Computed values

According to PBEsol, Sb substituting for Pb (site 1 of 2) in Pb7SnS8 (I4/mmm) (1 in 14) (remark: doubtful) has a substitution energy of 1.1 eV.
At the r²SCAN-L level, a Sb substitutional on Fe in FeAl6 intermetallic (Cmcm, orthorhombic) (sublattice concentration 1/4) (remark: doubtful: it includes the strain energy of another functional's geometry) shows a substitution energy of 4.2 eV.
At the r²SCAN+rVV10 level, a Pd substitutional on Cu in niobium copper silicide Nb4CuSi (P4/mcc, tetragonal) (sublattice concentration 1/8) shows a substitution energy of -0.3 eV.
At the r2SCAN level, As substituting for Si (site 1 of 2) in Ti2Si3 (Fmmm) (1 in 18) shows a substitution energy of 0.0 eV.
At the HSE06 level, a vanadium substitutional on Mn in TaMn4Rh intermetallic (F-43m, cubic) (sublattice concentration 1/16) (remark: doubtful: the cells may differ in a second way, such as a distortion that only some of them made, so their differences needn't come from the stated change) shows a substitution energy of -2.8 eV.
According to HSE06, Ni substituting for Au in delta-AuSn (P63/mmc) (1 in 16) (remark: doubtful: it includes the strain energy of another functional's geometry) has a substitution energy of -0.2 eV.
At the PBEsol level, a Ga substitutional on Si (6-fold site) in barium gold silicide BaAu6Si8 (R-3, rhombohedral) (sublattice concentration 1/16) shows a substitution energy of 0.2 eV.
At the HSE06 level, V substituting for Ti in Ba2TiFeO6 (Fm-3m) (1 in 4) (remark: doubtful: it includes the strain energy of another functional's geometry) shows a substitution energy of 0.3 eV.
According to r2SCAN, a Zr substitutional on Sc in ScRhAu2 intermetallic (P4/mmm, tetragonal) (sublattice concentration 1/8) has a substitution energy of 0.7 eV.
According to rVV10, a Sb substitutional on P (site 1 of 6) in In4Ga3P6As (R3m, rhombohedral) (sublattice concentration 1/18) (remark: doubtful: it includes the strain energy of another functional's geometry) has a substitution energy of 0.3 eV.
According to r2SCAN, a Se substitutional on S (site 2 of 2) in Sc4CS3 (I4/mmm, tetragonal) (sublattice concentration 1/12) has a substitution energy of 0.9 eV.
According to r2SCAN, an Al substitutional on Zn (site 4 of 4) in mercury zinc telluride HgZn2Te3 (Pm, monoclinic) (sublattice concentration 1/8) (remark: doubtful) has a substitution energy of 1.0 eV.
According to HSE06, Ni substituting for Au in BaMg2Au2 (I4/mmm) (1 in 10) has a substitution energy of 1.5 eV.
At the r2SCAN level, Rb substituting for Ba in BaFeO3 (Pm-3m) (1 in 7) (remark: doubtful: it includes the strain energy of another functional's geometry) shows a substitution energy of 4.9 eV.
At the r2SCAN level, a Pd substitutional on Cu in rubidium copper telluride RbCuTe3 (C2/c, monoclinic) (sublattice concentration 1/6) shows a substitution energy of -0.5 eV.
According to r2SCAN, an Ag substitutional on Hf in rock salt HfC (sublattice concentration 1/16) has a substitution energy of 7.5 eV.
At the PBEsol level, an Ag substitutional on Cu (next to 10 Cu and 2 Rh) in RhCu8 intermetallic (I4/mmm, tetragonal) (sublattice concentration 1/24) shows a substitution energy of 0.5 eV.
At the HSE06 level, N substituting for O (6-fold site) in La2CuO4 (Cmce) (1 in 16) shows a substitution energy of 4.2 eV.
At the PET-MAD-S 1.6 (machine-learned potential) level, a Re substitutional on Al (site 1 of 2) in D022 TaAl3 (I4/mmm, tetragonal) (sublattice concentration 1/27) shows a substitution energy of 1.9 eV.
According to HSE06, Ta substituting for Nb in NbCo4Ni (F-43m) (1 in 4) (remark: doubtful: it includes the strain energy of another functional's geometry) has a substitution energy of -0.2 eV.
According to PET-OMat-S (machine-learned potential), In substituting for Pd (site 1 of 4) in Pd9CuSn2 (P4/mmm) (1 in 18) has a substitution energy of -1.6 eV.
At the r2SCAN level, Au substituting for Ge (6-fold site) in Ge3N4 (I41/amd) (1 in 12) (remark: doubtful) shows a substitution energy of 4.8 eV.
According to OFR2, a Sb substitutional on Ge in zirconium tin germanide Zr5SnGe2 (Fmmm, orthorhombic) (sublattice concentration 1/8) (remark: doubtful: it includes the strain energy of another functional's geometry) has a substitution energy of 0.3 eV.
At the LDA level, Cd substituting for Au in BaAuCu (P-6m2) (1 in 8) (remark: doubtful: it includes the strain energy of another functional's geometry) shows a substitution energy of 0.9 eV.
At the GAM level, a Pd substitutional on Ag (site 1 of 5) in Au3Ag12Cu intermetallic (P4/mmm, tetragonal) (sublattice concentration 1/24) shows a substitution energy of -0.3 eV.
At the r²SCAN+SOC level, an In substitutional on Pb (site 3 of 3) in lead cadmium sulfide Pb5CdS6 (C2/m, monoclinic) (sublattice concentration 1/15) (remark: doubtful: it includes the strain energy of another functional's geometry) shows a substitution energy of 0.2 eV.
At the r2SCAN level, a Sb substitutional on Sn in NbMoSn4 intermetallic (I4/mcm, tetragonal) (sublattice concentration 1/16) shows a substitution energy of -0.2 eV.
At the HSE06 level, Si substituting for Ga (site 4 of 5) in Ga5Al3N5P3 (P3m1) (1 in 15) shows a substitution energy of 0.3 eV.
At the r2SCAN level, Mo substituting for Ta in Ta4AlSi (I422) (1 in 16) shows a substitution energy of 0.4 eV.
At the MACE-MPA-0 (machine-learned potential) level, As substituting for Te (site 1 of 2) in Zr3SSe3Te2 (P3m1) (1 in 8) (remark: doubtful: it includes the strain energy of another functional's geometry) shows a substitution energy of 1.1 eV.
At the r2SCAN level, As substituting for Se in Zr3Se2Te4 (P-3m1) (1 in 8) (remark: doubtful: it includes the strain energy of another functional's geometry) shows a substitution energy of 1.9 eV.
According to r²SCAN+rVV10, Co substituting for Cu in MgCu2SiSe4 (Pmn21) (1 in 8) (remark: doubtful: it includes the strain energy of another functional's geometry) has a substitution energy of 0.7 eV.